formula & symmetry & case & theory & result \\
\hline
ordered CuIn0.75Ga0.25O2 & P-3m1 & neutral indium vacancy (V_In) (site 2 of 2), supercell of 48 atoms & PBEsol & mean outward NN displacement Δr around the defect 0.243 angstrom; maximum host-atom displacement Δr_max 0.245 angstrom \\
KScO2 & R-3m & - & r2SCAN & computed lowest direct bandgap 4.666 eV \\
ZnWO4 & P2/c & - & PBEsol & computed largest gap near E_F 2.860 eV; computed E_gap (HOMO-LUMO) 2.860 eV \\
PtSeTe(11-20) surface & P3m1 & film 3.9 angstroms in thickness & optB88-vdW & E_vac − E_CBM 4.42 eV \\